a 2-atom Pt cluster on bare monoclinic HfO2(-111), lowest flat-lying form
functional: r2SCAN+rVV10
remark: a lower structure may have been missed
smallest Pt-Pt separation within the cluster: 2.57 Å
nearest-neighbour distance to surface O: 2.22 Å
Σq_Bader over the cluster atoms: -0.23 e
Hirshfeld net spin population N↑ − N↓ of the cluster: 1.6 μ_B
cluster adhesion energy referenced to the unrelaxed gas-phase cluster in its supported shape (positive means bound): 4.62 eV

the reaction SiHBr* → SiH* + Br* on Si/Ti-terminated C54-TiSi2(131) (axes a < b < c)
functional: rev-vdW-DF2
d(Si–Br) at the transition state for the bond being cleaved: 2.68 Å
ν$_{imag}$ of the transition state (magnitude, slab frozen): 59 1/cm
total net Bader charge of the adsorbed species in the TS geometry: -0.62 e
zero-point energy contribution to the forward activation barrier: -0.02 eV

the gas-phase dissociative ionization e⁻ + InMe(NHtBu) → InMe + NHtBu⁺ (rearranged) + 2 e⁻
functional: B2GP-PLYP-D3(BJ)//ωB97X-D3(BJ)
remark: not checked against measurements
0 K thermochemical limit for the reaction: 6.31 eV

HfO$_{2}$:Y,Nb (6.25 and 6.25 cat%, respectively) in the monoclinic P21/c phase, +2% biaxial strain relative to the polar phase's (001) plane, lowest-energy orientation for this phase, one Hf$_{28}$Y$_{2}$Nb$_{2}$O$_{64}$ SQS cell
functional: HSE06 on r2SCAN+rVV10 geometries
remark: not checked against measurements
calculated band gap (counting any defect levels): 4.50 eV

Zr (P6$_{3}$/mmc), I2-type BSF on (0001), 2% biaxial tensile strain in the plane
functional: LDA on r2SCAN geometries
remark: not checked against measurements
planar fault energy: 200 mJ/m²

Br-Ge(100) surface (2×1, 1 Br on each dimer atom), etch step (*Ge)GeBr3 → *GeBr + GeBr2(g) (GeBr2 leaving; once the site has reacted with 2 Br2), A$_{cell}$ = 1.28 nm²
functional: HSE06-D3(BJ)//r2SCAN+rVV10
remark: includes the strain of a crowded layer; its k-points omit Γ, so the gap may be too wide
calculated electronic gap of the starting thin slab model, counting surface states: 1.45 eV
pre-reaction highest occupied energy level of the slab with respect to vacuum: -6.49 eV
lowest unoccupied orbital energy of the initial slab on the absolute vacuum scale: -5.04 eV
calculated gap between the highest occupied and lowest unoccupied levels of the thin slab at the TS, including surface states: 1.15 eV

Ga-doped 3C-SiC (F-43m, 4.5×10²⁰ cm⁻³, 0.926% of Si sites substituted), periodically repeated neutral dopants, lattice constants fixed at the undoped r2SCAN values, no SOC
functional: TASK on r2SCAN geometries
remark: the same calculation in HSE06 missed its lab check
optical effective mass m*$_{opt}$ (undoped host, rigid bands, same hole concentration): 0.649 m0
unscreened Drude plasma frequency of the pure host with equivalent rigid-band hole doping: 0.976 eV

YCoAl$_{2}$ (Cmcm), after r2SCAN structural relaxation, unit cell with a < c < b
functional: HSE06 + Boltzmann transport with a constant relaxation time
remark: the same calculation in r2SCAN missed its lab check on Hall coefficients for a constant mean free path
ordinary low-field Hall coefficient R$_{H}$ for B ∥ a at 295 K (negative for electrons): -2.36 ×10⁻¹⁰ m³/C
weak-field ordinary Hall coefficient at 295 K with the magnetic field along the b axis: 3.28 ×10⁻¹⁰ m³/C
R$_{H}$ (ordinary, B → 0, B ∥ c, T = 295 K, negative if electron-like): -0.595 ×10⁻¹⁰ m³/C
orientationally averaged weak-field ordinary Hall coefficient at 295 K: 0.110 ×10⁻¹⁰ m³/C